Calculated properties

r²SCAN run on orthorhombic RbSeO2F (Ama2, No. 40) finished: atomic volume = 20.4 Å^3/atom
HSE06 run on Cs3CdH5 (I4/mcm) finished: calculated VBM–CBM gap = 3.56 eV
GGA-PBEsol run on rhombohedral La5Mg (R32, No. 155) finished: electron-phonon-coupling-weighted log-average phonon energy = 6.3 meV, clean-limit London penetration depth = 123 nm, superconducting coherence length in the clean limit = 25 nm, Fermi-surface variation of the superconducting energy gap Δ = 21 %, λ × mean-squared phonon energy = 64 meV²
r²SCAN run on CrVO4-type indium orthophosphate finished: crystallographic density D_x = 4.78 g/cm^3, E_hull (compound itself excluded from the hull) = -60 meV atom⁻¹, cohesive energy of the solid = 5.11 eV per atom; vs experiment: density = 4.9 g/cm³
PBEsol, quasi-harmonic to first order run on orthorhombic Ca3ErGa2 (Pmc2_1, No. 26) finished: average linear thermal expansion coefficient at room temperature (PBEsol) = 16.2 ppm/K, PBEsol mean coefficient of linear thermal expansion (CLTE) between 300 and 1000 K = 16.8 ppm/K, GGA-PBEsol mean Grüneisen coefficient at room temperature = 1.04, (∂P/∂T)_V at room temperature from PBEsol = 1.58 MPa/K
r²SCAN+rVV10 run on Mg2ScTaO6 (R3) finished: calculated VBM–CBM gap = 5.08 eV
r²SCAN+rVV10 run on orthorhombic ScNiSi3 (Cmmm, No. 65) finished: magnetic moment = 0.00 μ_B/atom
r²SCAN run on hexagonal LiN2 (P6_3/mmc, No. 194) finished: crystallographic density D_x = 2.06 g/cm^3, E_hull (compound itself excluded from the hull) = -16 meV atom⁻¹, cohesive energy of the solid = 4.00 eV per atom, Fermi-level density of states = 0.35 per eV per atom
r²SCAN run on cubic LaY (Fd-3m, No. 227) finished: crystallographic density D_x = 5.42 g/cm^3, cohesive energy of the solid = 3.99 eV per atom, Fermi-level density of states = 1.70 per eV per atom
r²SCAN run on double perovskite tricalcium tellurate finished: magnetic moment = 0.00 μ_B/atom
r²SCAN, from the optical spectrum run on hexagonal Ba5Ga5Sn (P-6m2, No. 187) finished: free-carrier plasma energy = 2.44 eV
r²SCAN run on tetragonal Al2CTe (I-42d, No. 122) finished: atomic volume = 18.7 Å^3/atom